{"formula": "Co4Pt3(001)", "sg": "I4/mmm", "case": "12.5 Å thick film", "xc": "PBEsol", "vacuum work function [eV]": 5.62}
{"formula": "TaSn3SSe7", "sg": "Pm", "case": "2D form, 2-layer stack", "xc": "optB88-vdW", "vacuum work function [eV]": 5.51}
{"formula": "Hf2Au3", "sg": "P4/nmm", "case": "(100) surface, 5.3 Å film", "xc": "r2SCAN+SOC", "vacuum work function [eV]": 4.07}
{"formula": "PtPd8Sn2", "case": "(001) slab, film thickness ~12 Å, plane indexed on the ordered lattice, Cu replacing the outermost Pd atoms", "xc": "PBEsol", "vacuum work function [eV]": 4.41}
{"formula": "ScTeSe4", "sg": "C2/m", "case": "2D form, 3-layer stack", "xc": "LDA", "remark": "doubtful: the cells may differ in a second way, such as a distortion that only some of them made, so their differences needn't come from the stated change", "vacuum work function [eV]": 6.02}
{"formula": "LaRhGa(10-10)", "sg": "P-62m", "case": "18.4 Å thick film", "xc": "r2SCAN", "vacuum work function [eV]": 2.53}
{"formula": "Y4Au5In(110)", "sg": "P4/mmm", "case": "5.0 Å thick film", "xc": "HSE06", "vacuum work function [eV]": 3.41}
{"formula": "ZrTe2", "sg": "C2/m", "case": "(010) surface, 5.8 Å film", "xc": "optB88-vdW", "vacuum work function [eV]": 4.69}
{"formula": "HfPt2", "case": "(101) slab, ~13 Å thick ({301} of the parent tetragonal lattice), outermost Pt replaced by Pd", "xc": "optB88-vdW", "vacuum work function [eV]": 4.61}
{"formula": "LaCoBN", "sg": "P4/nmm", "case": "(100) surface, 9.2 Å film", "xc": "HSEsol+SOC", "vacuum work function [eV]": 2.95}
{"formula": "Ba7Sr4Ca", "case": "(10-10) slab, film thickness ~12 Å, plane indexed on the ordered lattice, Eu replacing the outermost Ba atoms", "xc": "r2SCAN", "remark": "doubtful: the cells may differ in a second way, such as a distortion that only some of them made, so their differences needn't come from the stated change", "vacuum work function [eV]": 2.67}
{"formula": "Nb3W2Mo2(10-11)", "sg": "R-3m", "case": "3.8 Å thick film", "xc": "r2SCAN+SOC", "vacuum work function [eV]": 4.07}
{"formula": "LaPd2Sn2(010)", "sg": "C2/m", "case": "6.8 Å thick film", "xc": "r2SCAN", "vacuum work function [eV]": 3.97}
{"formula": "InGa2N2As", "sg": "Imm2", "case": "(100) surface, 6.9 Å film", "xc": "PBEsol", "remark": "doubtful", "vacuum work function [eV]": 4.40}
{"formula": "NbMoS2Se2", "sg": "Cm", "case": "2D form, 1-layer", "xc": "LDA", "remark": "doubtful", "vacuum work function [eV]": 5.80}
{"formula": "Hf4GaGeC2(11-20)", "sg": "P-6m2", "case": "4.9 Å thick film", "xc": "r2SCAN", "vacuum work function [eV]": 3.44}
{"formula": "Hf2Cu2Ga(100)", "sg": "P4/mbm", "case": "13.0 Å thick film", "xc": "HSE06", "vacuum work function [eV]": 3.51}
{"formula": "Nb4GeC2Sb(11-20)", "sg": "P-6m2", "case": "8.2 Å thick film", "xc": "r2SCAN+SOC", "vacuum work function [eV]": 4.01}
{"formula": "ScZrS(100)", "sg": "P4/nmm", "case": "9.0 Å thick film", "xc": "AM05", "vacuum work function [eV]": 2.73}
{"formula": "Ir2PdNi(11-20)", "sg": "R-3m", "case": "4.0 Å thick film", "xc": "SOGGA", "vacuum work function [eV]": 4.78}
{"formula": "Hf6GeAs2(10-10)", "sg": "P-62m", "case": "12.4 Å thick film", "xc": "HSE06", "vacuum work function [eV]": 3.85}
{"formula": "Ca2Pd2Au3", "sg": "C2/m", "case": "(110) surface, 12.0 Å film", "xc": "r2SCAN", "vacuum work function [eV]": 3.23}
{"formula": "Y6In2C", "sg": "Fm-3m", "case": "(111) surface, 11.2 Å film", "xc": "r2SCAN+D3(BJ)-ATM+SOC", "vacuum work function [eV]": 3.64}
{"formula": "ordered WSe0.5Te1.5", "sg": "Pm", "case": "2D form, 1-layer", "xc": "r2SCAN+rVV10", "remark": "doubtful", "vacuum work function [eV]": 4.49}